antiperovskite Ca3SbN; r2SCAN meta-GGA; bulk modulus 63 GPa
Ni4BP (space group P4/mmm); r2SCAN meta-GGA; ρλ along the worst axis 10.9 ×10⁻¹⁶ Ω m²
hexagonal Ir9In5B4 (space group P-62m); r2SCAN meta-GGA; bare conduction-electron plasma energy Ep 3.74 eV; lowest principal unscreened plasma frequency 3.56 eV; lowest plasmon energy ħω_pl 15.52 eV; solar absorptance at zero transmittance 44 %; luminous transmittance of a 10 nm thick film 25 %; width of the photon-energy range with hyperbolic dispersion 0.00 eV
tetragonal YCoRhGe2 (space group I-4m2); r2SCAN meta-GGA; E_f -0.74 eV per atom